When the (11-20) surface of VPd2Au [R3m] (8.3 Å film) is calculated with DFT (r2SCAN), the nearest-neighbor distance averaged over all atoms is 2.542 Å, the extent of the slab's atomic coordinates along the surface normal is 6.997 Å and the smallest interatomic separation is 2.278 Å.

When an Au atom occupying a Cd lattice site in AgCuCdSiTe4 [I-4, #82] (1 of 5 replaced) is calculated with OFR2 (remark: doubtful: it includes the strain energy of another functional's geometry), the substitutional energy is 0.9 eV.

We ran vdW-DF2 on a freestanding sheet of ZrSnSe4 [Imm2, #44] (2-layer stack) and found that its cleavage energy is 0.3 J m-2.

When a neutral vacancy on the W sublattice in Ti3W [Cmcm, #63] (32-site supercell, μ_W at the W-rich limit) is calculated with r2SCAN+rVV10, the ΔE_f is 1.4 eV.

When Co6Pd2FeNi [Amm2] is calculated with DFT-LDA, the density of electronic states g(E) within roughly 0.4 eV on either side of the Fermi level is 1.163 states/eV per atom, the degree of spin polarisation around E_F is -38.30 % and the maximum site-projected spin moment is 2.577 μB.

We ran DFT (PBEsol) on Ca3HfTi2Ir3Ga3 [Imm2, #44] (remark: doubtful) and found that its effective mass of electrons is 0.95 m0.

We ran HSE12 on D03 Cu3Al and found that its density of electronic states g(E) within roughly 0.4 eV on either side of the Fermi level is 0.207 states/eV per atom.

When O substituting for S (site 2 of 3) in In6TeS3Se2 [P3m1] (1 in 9) is calculated with DFT (PBEsol) (remark: doubtful: it includes the strain energy of another functional's geometry), the substitutional energy is -0.7 eV.

We ran r2SCAN+rVV10 on the La2Ti2O7(110) surface [C2/m, #12] (5.8 Å thick film) and found that its conduction band minimum below the vacuum level is 2.1 eV.

When the (110) surface of NiAs-type IrSn [P63/mmc] (10.4 Å film) is calculated with hybrid DFT (HSE06), the density of electronic states g(E) within roughly 0.2 eV on either side of the Fermi level is 0.259 states/eV per atom.

We ran DFT (PBEsol) on a neutral vacancy on the K sublattice (site 2 of 2) in K2YBiS4 [P2/m, #10] (pure-element reservoirs, 32-atom supercell) and found that its ΔE_f is 3.3 eV.

We ran DFT-LDA on a neutral Nb-on-Ti antisite in TiTaNb2N4 [P4mm] (32-atom cell) and found that its density of electronic states g(E) within roughly 0.4 eV on either side of the Fermi level is 0.434 states/eV per atom.

When a neutral Zr-on-Ni antisite defect (6-fold site) in LaZrNi8B2 [P6/mmm, #191] (36-atom host supercell) is calculated with hybrid DFT (HSE06), the density of electronic states g(E) within roughly 0.4 eV on either side of the Fermi level is 0.402 states/eV per atom.

We ran B3LYP on a Sb atom occupying a Te lattice site in Mg2TeCl2 [R-3m, #166] (14.3% Sb doping) and found that its calculated width of the largest electronic gap close to E_F is 1.442 eV and its calculated E_LUMO − E_HOMO is 0.000 eV.

When Ti2Ni12AlGa [I4/mmm, #139] is calculated with r2SCAN+rVV10, the density of electronic states g(E) within roughly 0.4 eV on either side of the Fermi level is 0.731 states/eV per atom and the formation energy referenced to the P4/mmm phases of TiNi6Ga and TiNi6Al is 0.842 meV per atom.

When the AgCd2AlS4(100) surface [I-42m, #121] (11.5 Å thick film) is calculated with PET-MAD-S 1.6 (machine-learned potential), the surface energy σ is 0.7 J m-2.